First-principles data

Task: estimate the r²SCAN result for TmB18C3 [Imma].
Answer: E_f -0.27 eV/atom

Q: What does r²SCAN+rVV10 give for FeHfZrS5 [C2/m]?
A: The E_f is -1.46 eV/atom.

Task: estimate the r²SCAN+rVV10 result for NbAsO3 [C2/c].
Answer: E_f -2.19 eV/atom

Task: estimate the r²SCAN result for Fe5Pt [P-3m1].
Answer: E_f -0.16 eV/atom

Task: estimate the r²SCAN+rVV10 result for Y2Se3 [Immm] (ISPIN = 1).
Answer: E_f -2.18 eV/atom

In the lab, SiO (amorphous) shows a formation enthalpy of -445.6 kJ/mol, or -2.3091 eV/atom (298 K).
Task: estimate the r²SCAN+rVV10 result for SiO [Pnma].
Answer: E_f -1.96 eV/atom

Q: What does r²SCAN+rVV10 give for Zn4PF5 [P2]?
A: The E_f is -2.00 eV/atom.

Q: What does r²SCAN give for Tl4TiO4 [P21/m]?
A: The E_f is -1.59 eV/atom.

Task: estimate the r²SCAN+rVV10 result for BaSb2 [P21/m].
Answer: E_f -0.90 eV/atom

Task: estimate the r²SCAN+rVV10 result for Ag4Mn3V5S16 [P1].
Answer: E_f -0.85 eV/atom

Task: estimate the r²SCAN result for MnTiNbN2 [P4/nmm].
Answer: E_f -1.23 eV/atom

Q: What does r²SCAN give for Ca3ScAlSb4 [P-4m2]?
A: The E_f is -0.73 eV/atom.

Q: What does r²SCAN give for Y6B [R-3m]?
A: The E_f is -0.09 eV/atom.

Task: estimate the HSE06 result for La5P3Te [C2/m].
Answer: E_f -1.63 eV/atom

Task: estimate the r²SCAN result for Mn2IrPd2Cu [P-4m2].
Answer: E_f -0.23 eV/atom

Task: estimate the r²SCAN result for Cu6ZnSn [P-6m2].
Answer: E_f 0.00 eV/atom

Q: What does r²SCAN give for GaTiN [R-3m]?
A: The E_f is -0.93 eV/atom.

Task: estimate the PBEsol result for TiMnGe [P-62m].
Answer: E_f -0.54 eV/atom

Q: What does r²SCAN give for Ba2PtHfO6 [Fm-3m]?
A: The E_f is -2.70 eV/atom.

Task: estimate the r²SCAN+rVV10 result for NiCoMoS4 [P1].
Answer: E_f -0.62 eV/atom

Task: estimate the r²SCAN+rVV10 result for SbAs [C2/m].
Answer: E_f 0.02 eV/atom

Task: estimate the r²SCAN result for CsBeVS3 [R3m].
Answer: E_f -1.18 eV/atom

Q: What does r²SCAN give for HfZrCo4Si2 [P-1]?
A: The E_f is -0.55 eV/atom.

Task: estimate the r²SCAN result for Co4Sn5 [C2/m].
Answer: E_f 0.08 eV/atom

Q: What does r²SCAN give for YV5Co3 [Pmm2]?
A: The E_f is -0.11 eV/atom.

Task: estimate the r²SCAN result for Nb28V2Si5 [C2/m] (ISPIN = 1).
Answer: E_f -0.20 eV/atom

Task: estimate the HSE06 result for Lu2Cr7N9 [R-3].
Answer: E_f -0.97 eV/atom

Q: What does PBEsol give for MgNi2Al [Fm-3m]?
A: The E_f is -0.40 eV/atom.

Q: What does r²SCAN give for Ca3IrO5 [Pnma]?
A: The E_f is -2.42 eV/atom.

Task: estimate the r²SCAN result for CuHfF2 [P2/c].
Answer: E_f -2.52 eV/atom

Q: What does r²SCAN+rVV10 give for HgNbSe3 [P21]?
A: The E_f is -0.67 eV/atom.

Q: What does r²SCAN give for LaGa3N4 [P3121] (ISPIN = 1)?
A: The E_f is -0.79 eV/atom.